Calculated properties

the product complex of the gas-phase ligand exchange SnCl2 + Zn(C2H5)2 → Sn(C2H5)Cl + Zn(C2H5)Cl, singlet
functional: r²SCAN-D4//ωB97X-D3(BJ)
remark: not checked against measurements
H_rel (298 K, separated reactants as zero): -113.9 kJ/mol

reactant complex of the gas-phase abstraction Rh(acac)3 + OH → Rh(CH3C(O)CHC(CH2)O)(acac)2 + H2O, doublet; acac: acetylacetonate
functional: r²SCAN-D4//ωB97X-D3(BJ)
remark: not checked against measurements
H_rel (298 K, separated reactants as zero): -57.0 kJ/mol

intermediate of the gas-phase ligand exchange Ti(N(CH3)2)4 + SiH2Cl2 → Ti(N(CH3)2)3Cl + SiH2ClN(CH3)2, off-pathway species, S = 0, with both reactant-side and product-side bonds
functional: PW6B95-D3(BJ)//ωB97X-D3(BJ)
remark: not checked against measurements
H_rel (298 K, separated reactants as zero): -32.5 kJ/mol

pre-reaction complex of the gas-phase insertion MoOCl₃ + SiH₂ → MoO(SiH₂Cl)Cl₂, spin doublet
functional: ωB97M-V//ωB97X-D3(BJ)
remark: not checked against measurements
H_rel (298 K, separated reactants as zero): -64.6 kJ/mol

product complex of the gas-phase reaction SiCl3(CH2CH2CH3) + Si(NH2)4 → Si(NH2)3(NHSiCl2(CH2CH2CH3)) + HCl, singlet; second reactant: a molecular model of an amino group; surface modeled: silicon nitride
functional: ωB97M-V//ωB97X-D3(BJ)
remark: not checked against measurements
H_rel (298 K, separated reactants as zero): -26.0 kJ/mol

product complex (PC) for the ligand exchange Al(CH₃)₃(g) + BH₃(g) → AlH(CH₃)₂(g) + BH₂CH₃(g), multiplicity: singlet
functional: PBE0-D3(BJ)//ωB97X-D3(BJ)
remark: not checked against measurements
H_rel (298 K, separated reactants as zero): -174.1 kJ/mol

the product complex of the gas-phase ligand exchange AlH(CH3)2 + Al(C2H5)3 → AlH(C2H5)(CH3) + Al(C2H5)2(CH3), singlet
functional: PW6B95-D3(BJ)//ωB97X-D3(BJ)
remark: not checked against measurements
H_rel (298 K, separated reactants as zero): -124.6 kJ/mol

product complex (PC) for the ligand exchange RhF₆(g) + Al(CH₃)₂Cl(g) → RhClF₅(g) + Al(CH₃)₂F(g), quartet PES
functional: ωB97M-V//ωB97X-D3(BJ)
remark: not checked against measurements
H_rel (298 K, separated reactants as zero): -465.9 kJ/mol